Computed values

compound; symmetry; case; theory; remark; result
InGaZnO4 in a low-density amorphous state at 5.24 g/cm³; -; "O atom (bonded to 3 In and 1 Zn; 3.28 Å from the defect) at an O vacancy (charge +2; the missing O was bonded to 2 In and 1 Ga; nearest metals In at 2.4 Å, Ga at 2.5 Å, In at 2.6 Å, Ga at 3.2 Å and In at 3.4 Å)"; r2SCAN; "not checked against measurements; a learned potential made the glass; without the cell's charged background, about 0.2 eV higher per unit of positive charge; with the core hole its sign may differ"; "initial-state O 1s binding-energy shift (relative to its element's mean in the defect-free film) 0.64 eV; initial-state O 1s binding-energy shift (relative to the same atom without the defect) 0.18 eV"
OH-covered amorphous SiO2 (4.1 nm⁻²); -; etch step (*O)3Si(OH) + HCl(g) + H2O(g) → (*O)3SiCl + H2O(g) + H2O(g) (HCl replacing OH, with H2O as the proton's relay), initial d(Si–O) = 1.59, 1.61, 1.64, 1.65 Å at one Si site, 1.45 nm² supercell; RPBE//r²SCAN+rVV10; "r2SCAN+rVV10 missed its lab check on barriers; a higher saddle may lie on the way; one patch of a glass that a learned potential made; one site of one small amorphous model; the saddle covers only a later part of the step; the saddle covers only part of the step; the surface is metastable, as it has a lower form"; reverse barrier (from the adsorbed products) 0.19 eV
Si(100)-(2×1), with one Cl on each dimer atom; -; "etch step (*Si)SiCl3 + HCl(g) → *SiH + SiCl4(g) (HCl breaking the last Si-Si back bond; once the site has reacted with 2 HCl), 1.18 nm² cell"; r²SCAN+rVV10; "includes the strain of a crowded layer; other bonds change too"; length of the new Si-H bond in the product 1.48 Å
polar orthorhombic HfO2 (space group Pca2₁); -; (111)-oriented layer strained biaxially by +2%, whole-crystal polarization flip by way of the tetragonal polymorph; r²SCAN+rVV10; "this method missed its lab check; the tetragonal structure is no minimum here, so the path may pass by others; real films switch at far lower fields"; "intrinsic coercive field from the path's steepest slope (forward) 15.5 MV/cm; intrinsic coercive field from the path's steepest slope (backward) 15.5 MV/cm"
PdSn3; Cmce; structure optimized with r2SCAN, axes chosen so that a > c > b; LAK + Boltzmann transport with a constant mean free path; the same calculation in r2SCAN missed its lab check; "ordinary weak-field Hall coefficient at 295 K (negative if electron-like) (field along a) -5.30 ×10⁻¹⁰ m³/C; ordinary weak-field Hall coefficient at 295 K (negative if electron-like) (field along b) 3.08 ×10⁻¹⁰ m³/C; ordinary weak-field Hall coefficient at 295 K (negative if electron-like) (field along c) -2.52 ×10⁻¹⁰ m³/C; ordinary weak-field Hall coefficient at 295 K (negative if electron-like) (averaged over directions) -1.58 ×10⁻¹⁰ m³/C"
α-Al2O3; R-3c; Pd(Al) center, charge +1, atom: O with 3 Al at 1.89 to 2.04 Å and 1 Pd at 1.99 Å, 2.0 Å from the defect; r²SCAN ΔSCF; such values missed their lab check; "core-level O 1s binding-energy shift (relative to the perfect crystal) 0.72 eV; initial-state part of the O 1s shift (relative to the perfect crystal) 1.59 eV; final-state (screening) part of the O 1s shift (relative to the perfect crystal) -0.87 eV"
hcp Ru (11-22)[1-100] symmetric tilt grain boundary containing P; -; substitutional at a Ru site 2.3 Å from the GB plane, one solute per 0.95 nm²; r2SCAN; this method missed its lab check; segregation energy from a substitutional site in bulk Ru (negative if bound) -0.06 eV
dissociation of adsorbed CH3NCH2 into adsorbed CH3NCH and adsorbed H on the Si-terminated (021) surface of C49-TiSi2 (indexed with a < c < b); -; -; RPBE//rev-vdW-DF2; not checked against measurements; reaction energy (each species adsorbed separately) -0.18 eV